{"formula": "V2NbMoS8", "sg": "Imm2", "case": "Hf substituting for V, 1 in 4", "xc": "v2-sregTM", "mean density of states in a window of roughly ±0.4 eV centred on EF [states/eV per atom]": 0.452, "degree of spin polarisation around EF [%]": 25.33, "net magnetic moment of the simulation cell (spin only) [μB]": 3.113, "highest spin magnetic moment among all atomic sites [μB]": 0.963}
{"formula": "monoclinic Ge3 Ni2 Si1 Ti1 V1", "sg": "C2/m, no. 12", "xc": "DFT-r2SCAN", "mean density of states in a window of roughly ±0.4 eV centred on EF [states/eV per atom]": 0.591}